Simulation summary

Formula, System, Functional, Remark, Result
Mo in place of one Co atom 4.1 Å below the Al/Co-terminated CoAl(110) surface, -, BEEF-vdW on rescaled rev-vdW-DF2 geometries, the same calculation in rev-vdW-DF2 missed its lab check on pure metals, "energy to replace one cobalt atom with molybdenum, using solid molybdenum and ferromagnetic solid cobalt as reservoirs 2.28 eV"
substitutional W impurity at a lattice site 3.0 Å beneath the (100) surface of Mo, -, r²SCAN+rVV10 on rescaled rev-vdW-DF2 geometries, the same calculation in rev-vdW-DF2 missed its lab check on pure metals, "ΔE_sub (W from W(s), Mo to Mo(s)) 0.01 eV; segregation energy relative to the equivalent site 4.6 Å below the surface (negative if this site is favored) -0.02 eV"
Rh in place of one Cu atom 1.0 Å below the Al-terminated θ-CuAl2(001) surface, -, r²SCAN+rVV10 on rescaled rev-vdW-DF2 geometries, the same calculation in rev-vdW-DF2 missed its lab check on pure metals, "ΔE_sub (Rh from Rh(s), Cu to Cu(s)) -1.95 eV; segregation energy relative to the equivalent site 3.5 Å below the surface (negative if this site is favored) -0.18 eV"
single S_Al defect in the first atomic layer of NiAl(110) (Al/Ni termination), S relaxes off the site, r²SCAN+rVV10 on rescaled rev-vdW-DF2 geometries, the same calculation in rev-vdW-DF2 missed its lab check on pure metals, "E_sub (S from H2S(g) − H2(g), Al to Al(s)) 0.72 eV; segregation energy relative to the equivalent site 4.2 Å below the surface (negative if this site is favored) -2.09 eV"
substitutional As at the Si site 3.0 Å below the Co/Si-terminated CoSi(100) surface, -, BEEF-vdW on rescaled rev-vdW-DF2 geometries, the same calculation in rev-vdW-DF2 missed its lab check on pure metals; the clean slab may be magnetic, "substitutional incorporation energy (As source: gaseous AsH3 minus 3/2 H2, Si sink: crystalline Si) 0.68 eV"
one oxygen atom incorporated on the aluminum sublattice of Al3Sc at 2.5 Å below the Al/Sc-terminated (111) face, O relaxes off the site, BEEF-vdW on rescaled rev-vdW-DF2 geometries, "the same calculation in rev-vdW-DF2 missed its lab check on pure metals; metastable, as the impurity lies lower away from the site", "E_sub (O from H2O(g) − H2(g), Al to Al(s)) 0.38 eV; segregation energy relative to the equivalent site 4.9 Å below the surface (negative if this site is favored) -0.21 eV"
O in place of one Pd atom 2.3 Å below the Pd(111) surface, O relaxes off the site, rev-vdW-DF2, this method missed its lab check on pure metals, "E_sub (O from H2O(g) − H2(g), Pd to Pd(s)) 3.17 eV; segregation energy relative to the equivalent site 4.5 Å below the surface (negative if this site is favored) -0.18 eV"
substitutional Sn impurity at a lattice site 2.2 Å beneath the (111) surface of Rh, -, rev-vdW-DF2, this method missed its lab check on pure metals, "E_sub (Sn replacing Rh, solid α-Sn and solid Rh references) -0.65 eV; segregation energy relative to the equivalent site 4.3 Å below the surface (negative if this site is favored) -0.24 eV"